[SevenNet-0 (machine-learned potential)] Ag6 In1 Sn1 (space group No. 123), uniaxially strained by -2% along [001]: volume = 19.3 Å³ per atom
[PW91] Co1 Mn1 Ni3 Pd3 (space group No. 115): magnetic moment = 1.10 μB per atom
[PET-OMat-S (machine-learned potential)] Fe3 Pd1 (space group No. 187): formation energy = 0.10 eV per atom
[rev-vdW-DF2] ordered W₀.₂₅Mo₀.₇₅Te₂ (space group No. 44), uniaxially strained by +1% along [100] (remark: doubtful: the k-points may have missed a band edge, or a crossing of bands): calculated band gap = 0.72 eV